am-InGaZnO₄, O atom (bonded to 2 In and 1 Ga at 1.85 to 2.19 Å) (the lower in coupling of 2 such), defect-free, quenched sample 1 by r2SCAN meta-GGA (remark: such values missed their lab check; a learned potential made the glass) => oxygen-17 quadrupolar coupling C_Q 4.11 MHz, quadrupolar asymmetry 0.70
amorphous GaZnO_x (Ga/Zn = 5/1), O atom (bonded to 2 Ga and 2 Zn; 3.19 Å from the defect) at interstitial H (charge +1; as a hydroxyl; nearest metals Zn at 2.4 Å, Ga at 2.6 Å, Ga at 2.6 Å, Zn at 2.8 Å and Zn at 2.8 Å) by HSE06 on r2SCAN geometries (remark: such values missed their lab check; a learned potential made the glass) => oxygen-17 quadrupolar coupling C_Q 3.67 MHz
amorphous InZnO_x (In/Zn = 1/5), O atom (bonded to 2 In and 2 Zn; 3.10 Å from the defect) at an O vacancy (charge +2; the missing O was bonded to 3 In; nearest metals In at 2.1 Å, In at 2.3 Å, In at 2.9 Å, Zn at 2.9 Å and Zn at 3.1 Å) by r2SCAN meta-GGA (remark: such values missed their lab check; a learned potential made the glass; includes a lasting rearrangement of the glass) => oxygen-17 quadrupolar coupling C_Q -2.06 MHz, quadrupolar asymmetry 0.38
amorphous In-Ga-Zn oxide (In:Ga:Zn = 1:3:2), O atom (bonded to 1 In and 2 Ga; 2.38 Å from the defect) at an O vacancy holding two H (charge 0; as two H on metals; the missing O was bonded to 2 In and 1 Ga; nearest metals In at 1.8 Å, Ga at 1.8 Å, In at 2.3 Å, Ga at 3.1 Å and Ga at 3.2 Å) by r2SCAN meta-GGA (remark: such values missed their lab check; a learned potential made the glass) => oxygen-17 quadrupolar coupling C_Q 5.72 MHz, quadrupolar asymmetry 0.49
amorphous In-Ga-Zn oxide (In:Ga:Zn = 5:1:3), O atom (bonded to 2 In and 1 Ga at 1.82 to 2.20 Å), defect-free, quenched sample 2 by r2SCAN with semicore states (remark: such values missed their lab check; a learned potential made the glass; the sign means little, as η is near 1) => oxygen-17 quadrupolar coupling C_Q -4.56 MHz
amorphous In-Ga-Zn-O (In:Ga:Zn = 2:3:1), O atom (bonded to 1 In, 1 Ga and 1 Zn at 1.79 to 2.12 Å), defect-free, quenched sample 1 by HSE06 on r2SCAN geometries (remark: such values missed their lab check; a learned potential made the glass) => oxygen-17 quadrupolar coupling C_Q -5.43 MHz
amorphous In-Ga-Zn-O (In:Ga:Zn = 4:2:3), O atom (bonded to 2 In and 2 Ga; 3.43 Å from the defect) at an O vacancy holding one H (charge +1; as H on metal; the missing O was bonded to 3 In; nearest metals In at 2.1 Å, In at 2.2 Å, In at 2.4 Å, In at 3.1 Å and In at 3.2 Å) by HSE06 on r2SCAN geometries (remark: such values missed their lab check; a learned potential made the glass; the sign means little, as η is near 1) => oxygen-17 quadrupolar coupling C_Q -2.21 MHz
amorphous In-Ga-Zn-O (In:Ga:Zn = 5:1:6), O atom (bonded to 1 In, 1 Ga and 2 Zn at 1.88 to 2.19 Å), defect-free, quenched sample 2 by r2SCAN with semicore states (remark: such values missed their lab check; a learned potential made the glass; the sign means little, as η is near 1) => oxygen-17 quadrupolar coupling C_Q -2.93 MHz
amorphous In-Ga-Zn oxide (In:Ga:Zn = 10:1:1), O atom (bonded to 2 In and 1 Ga; 3.49 Å from the defect) at interstitial H (charge +1; as a hydroxyl; nearest metals In at 2.7 Å, In at 2.7 Å, In at 2.8 Å, In at 2.8 Å and In at 2.9 Å) by LAK on r2SCAN geometries (remark: such values missed their lab check; a learned potential made the glass) => oxygen-17 quadrupolar coupling C_Q 3.52 MHz
am-Ga₂O₃, O atom (bonded to 4 Ga; to 3 Ga without the defect; 3.82 Å from the defect) at interstitial H (charge -1; as a hydroxyl; nearest metals Ga at 2.4 Å, Ga at 2.4 Å, Ga at 2.5 Å, Ga at 2.8 Å and Ga at 3.2 Å) by r2SCAN meta-GGA (remark: such values missed their lab check; a learned potential made the glass; metals trap two of the electrons, and in HSE06 such forms are almost never as stable as charge +1; includes a lasting rearrangement of the glass) => oxygen-17 quadrupolar coupling C_Q 2.68 MHz, quadrupolar asymmetry 0.38
amorphous In-Ga-Zn-O (In:Ga:Zn = 1:2:1), O atom (bonded to 2 In and 1 Ga; 2.71 Å from the defect) at an O vacancy holding one H (charge -1; as H on metal; the missing O was bonded to 1 In, 1 Ga and 1 Zn; nearest metals In at 2.0 Å, Zn at 2.1 Å, Ga at 2.6 Å, Ga at 3.2 Å and Zn at 3.5 Å) by r2SCAN meta-GGA (remark: such values missed their lab check; a learned potential made the glass; metals trap two of the electrons, and in HSE06 such forms are almost never as stable as charge +1; includes a lasting rearrangement of the glass) => oxygen-17 quadrupolar coupling C_Q 5.05 MHz, quadrupolar asymmetry 0.08
amorphous In-Ga-Zn-O (In:Ga:Zn = 3:1:1), O atom (of a hydroxyl; neighbours Ga at 2.15 Å (which has 5 O), In at 2.16 Å (5 O); H at 0.967 Å; 0.97 Å from the defect) at interstitial H (charge +1; as a hydroxyl; nearest metals Ga at 2.6 Å, In at 2.6 Å, In at 2.6 Å, In at 3.0 Å and Zn at 3.2 Å) by r2SCAN meta-GGA (remark: such values missed their lab check; a learned potential made the glass) => oxygen-17 quadrupolar coupling C_Q -6.78 MHz, quadrupolar asymmetry 0.46